We ran r2SCAN meta-GGA on TaNb2W3 [P2/m] and found that its a is 2.802 Å, its lattice parameter b is 4.551 Å, its length of lattice vector c is 7.885 Å, its D_calc is 15.16 g/cm³, its avg. NN distance rNN is 2.784 Å and its average distance d_avg from W to the 8 nearest atoms is 2.792 Å.

We ran r2SCAN+rVV10 on Zr2SSe3 [C2/m] and found that its a is 13.87 Å, its lattice parameter b is 3.760 Å, its length of lattice vector c is 13.02 Å, its D_calc is 4.987 g/cm³, its avg. NN distance rNN is 2.634 Å and its angle β between the conventional lattice vectors a and c is 117.7 degrees.

We ran r2SCAN meta-GGA on AlB2N3 [Cmc21] (+3% biaxial strain in the (001) plane) and found that its a is 2.805 Å, its lattice parameter b is 15.05 Å, its length of lattice vector c is 4.290 Å, its D_calc is 3.324 g/cm³, its avg. NN distance rNN is 1.629 Å and its minimum first-shell coordination distance d_min of B is 1.565 Å.

When Ta4GaAlC2 [P-6m2] is calculated with r2SCAN meta-GGA, the a is 3.088 Å, the length of lattice vector c is 13.77 Å, the D_calc is 12.34 g/cm³ and the avg. NN distance rNN is 2.339 Å.

When K2NaInI4 [P2/m] (-0.75% uniaxial strain along [010]) is calculated with r2SCAN meta-GGA, the a is 8.477 Å, the lattice parameter b is 4.852 Å, the length of lattice vector c is 8.562 Å, the D_calc is 3.610 g/cm³, the avg. NN distance rNN is 3.405 Å and the minimum first-shell coordination distance d_min of Na is 3.342 Å.

When Zn3S2Te [P3m1] (ε_biax = -1.5% in the (0001) plane) is calculated with r2SCAN meta-GGA, the a is 3.925 Å, the length of lattice vector c is 9.857 Å, the D_calc is 4.896 g/cm³, the avg. NN distance rNN is 2.369 Å, the minimum first-shell coordination distance d_min of Zn is 2.308 Å and the longest center-to-vertex distance in the Zn coordination polyhedron is 2.628 Å.

When InAl2N3 [I-4m2] (P = 20 GPa) is calculated with r2SCAN meta-GGA, the a is 3.136 Å, the length of lattice vector c is 13.35 Å, the D_calc is 5.336 g/cm³, the avg. NN distance rNN is 1.887 Å, the minimum first-shell coordination distance d_min of In is 2.077 Å and the longest center-to-vertex distance in the In coordination polyhedron is 2.077 Å.

When CaTl2I4 [C2/m] (-2.4% uniaxial strain along [010]) is calculated with DFT (PBEsol) (remark: doubtful), the a is 15.18 Å, the length of lattice vector c is 9.424 Å and the longest center-to-vertex distance in the I coordination polyhedron is 3.411 Å.